Computed values

With r2SCAN, we obtain for Ru₉Rh₆PdAu₈ (#189) a volume of 15 Å³ per atom.

With r²SCAN+rVV10, we obtain for SiPSe (C2) a volume of 24 Å³ per atom.